Calculated properties

Compound, Case, Functional, Remark, Result
the reaction CH2* → CH* + H* on Al/Rh-terminated RhAl(110) precovered with 5.9 Al(CH3) per nm², 1.01 nm² cell, RPBE//rev-vdW-DF2, "the surface itself rearranges; only an estimate, as no saddle converged", "activation barrier from the adsorbed reactant 1.54 eV; energy of the transition state less that on the clean surface, both relative to the gas 1.65 eV"
Al(CH3)2Cl* → Al(CH3)Cl* + CH3* on aluminum-terminated θ-CuAl2(001) with 2.2 preadsorbed dimethylaminopropoxide/nm², "1.83 nm² cell, dmap: 1-dimethylamino-2-propoxide", RPBE//rev-vdW-DF2, "the surface itself rearranges; the layer rearranges into a higher form than its reference, and a lower one may exist; getting through the layer probably has a higher barrier", activation barrier from the adsorbed reactant 0.83 eV; energy of the transition state relative to the gas-phase reactant 0.42 eV
the reaction AlHCl* → AlCl* + H* on Al-terminated NiAl(100), -, rev-vdW-DF2, this method missed its lab check, activation barrier from the adsorbed reactant 0.37 eV
the reaction N2O* → N2* + O* on Ir(111) precovered with 2.9 PF3 per nm², 1.03 nm² cell, RPBE//rev-vdW-DF2, "the reactant is unbound in this method, so this means little", activation barrier from the adsorbed reactant 0.17 eV
Al(N(CH3)2)3* → Al(N(CH3)2)2* + N(CH3)2* on the Al-terminated (100) surface of RuAl with 16.1 O/nm² preadsorbed, surface cell area 1.61 nm², rev-vdW-DF2, "this method missed its lab check on clean surfaces' barriers; the surface itself rearranges; the layer rearranges into a lower form than its reference; counts from the reactant's rearranged layer; the top may be too high, as its layer is in a higher form than the reactant's; may include a further rebuilding of the surface; only an estimate, as no saddle converged", activation barrier from the adsorbed reactant 1.65 eV
Rh(Me-amd)(CO)2* → Rh(CH3NC(CH3)NCH2)(CO)2* + H* on Rh(111) with 10.2 O nm⁻² preadsorbed, "1.57 nm² cell, Me-amd: N,N'-dimethylacetamidinate", rev-vdW-DF2, this method missed its lab check on clean surfaces' barriers, activation barrier from the adsorbed reactant 0.79 eV
decomposition of adsorbed Hf(NH2)(HF)F3 to adsorbed Hf(NH2)F3 and adsorbed HF on Hf/N-terminated HfN(100), -, rev-vdW-DF2, this method missed its lab check; freeing the products takes more than this barrier; a reactant or product has no intact minimum, activation barrier from the adsorbed reactant 0.26 eV
Si2Cl6* → SiCl2SiCl3* + Cl* on the Si-terminated CoSi2(111) surface with 1.3 iPr-amd/nm² preadsorbed, "1.49 nm² cell, iPr-amd: N,N'-diisopropylacetamidinate", rev-vdW-DF2, this method missed its lab check on clean surfaces' barriers, activation barrier from the adsorbed reactant 0.61 eV; energy of the transition state relative to the gas-phase reactant 0.09 eV
bond scission in Ta(CH3)3Cl2* to give Ta(CH3)2Cl2* and CH3* on Si-terminated TaSi2(10-12) with a pre-existing I adlayer of 6.5 atoms per nm², surface cell area 1.53 nm², r²SCAN+rVV10//rev-vdW-DF2, "the same calculation in rev-vdW-DF2 missed its lab check on clean surfaces' barriers; the surface itself rearranges; an adsorbed state may be short-lived; the layer rearranges into a higher form than its reference, and a lower one may exist; the search may have missed a lower arrangement of the layer; only an estimate, as no saddle converged", activation barrier from the adsorbed reactant 1.80 eV
reaction Ni(CH2CHCH2)(Cp)* → Ni(CH2CHCH2)* + (Cp)* on Ni/Si-terminated NiSi(111) precovered with 2.6 N(CH3)2 per nm², surface cell area 1.16 nm², rev-vdW-DF2, "this method missed its lab check on clean surfaces' barriers; the layer rearranges into a higher form than its reference, and a lower one may exist; the barrier may be too high, as the path starts above the reactants' lowest state", activation barrier from the adsorbed reactant 0.78 eV
elementary step Mo(N(CH3)2)4* → Mo(CH3NCH2)(N(CH3)2)3* + H* on a CO-precovered (9.1 nm⁻²) Mo(110) slab, surface cell area 1.75 nm², rev-vdW-DF2, this method missed its lab check on clean surfaces' barriers, activation barrier from the adsorbed reactant 0.34 eV
"SiH3Cl* dissociation to SiH2Cl* + H* over I-precovered (5.9 nm⁻²), Si-terminated C54-TiSi2(111)", surface cell area 1.36 nm², RPBE//rev-vdW-DF2, "the layer has a lower arrangement that the search missed; the saddle has no imaginary mode on a rigid slab; the surface itself rearranges; the layer rearranges into a higher form than its reference, and a lower one may exist; the reactant is unbound in this method, so this means little", activation barrier from the adsorbed reactant 0.95 eV